First-principles data

According to r²SCAN+U, Hg1 Li1 O4 V1 (P-421m, No. 113) has a total magnetic moment per atom of 0.0 Bohr magnetons per atom.
At the r²SCAN+rVV10 level, Ca2 Cu1 Ni2 (Immm, No. 71) shows a modulus of rigidity (G) of 34 GPa and an elastic modulus of 87 GPa.
At the r2SCAN level, a (11-20)-oriented trigonal BaSi2 surface (P-3m1, No. 164) shows a work function Φ of 2.9 eV.
At the r2SCAN level, a (10-12)-oriented Al1 N3 Zr4 surface (P63/mmc, No. 194) shows a surface energy per unit area of 2.0 J/m².
According to r²SCAN, harmonic, Ti2NiSi2 (C2/m) has a maximum phonon wavenumber at the r2SCAN level of 473 1/cm, a r2SCAN frequency of the softest cell-doubling mode (imaginary shown as negative) of 65 1/cm, a r2SCAN first phonon gap ω_top/ω_bottom (no gap = 1) of 1.1 and a C_V per unit volume at 298 K (r²SCAN, harmonic) of 2.573 MJ/(m³·K).
According to Boltzmann equation in the hybrid HSE06, F8 Hg3 K2 (C2/m, No. 12) has an average fractional linewidth Γ/ω at T = 300 K from the HSE06 phonon BTE of 18.72 %.
According to the bands' velocities (r²SCAN, with PBEsol's spin-orbit correction), Bi1 C1 Zr3 (Cmcm, No. 63) has an unscreened plasma frequency ω_p from the r²SCAN functional of 2.96 eV.
At the Boltzmann equation in PET-MAD, on a structure that the potential relaxed and DFT didn't level, Al3 As2 Cu1 Te2 (P-4m2, No. 115) (temperature: 300, grain: 20) shows an average lattice thermal conductivity at 300 K from the Boltzmann transport equation with a machine-learned potential of 14.91 W/m·K, a phonon thermal conductivity in the direction of highest conductivity at 300 K from Boltzmann transport calculations with an ML potential of 17.47 W/m·K, a lowest directional lattice thermal conductivity at 300 K from the Boltzmann transport equation with a machine-learning interatomic potential of 9.80 W/m·K, a ratio of largest to smallest principal lattice thermal conductivity at 300 K from the phonon Boltzmann equation with a machine-learnt potential of 1.78, an average isotopically pure lattice thermal conductivity at 300 K (BTE, machine-learning potential) of 15.31 W/m·K and an average phonon broadening relative to mode frequency at 300 K from the BTE with a machine-learning force field of 0.60 %.